Calculated properties

Pd2Co (Immm)
functional: DFT (r2SCAN)
volume: 13.9 Å3/atom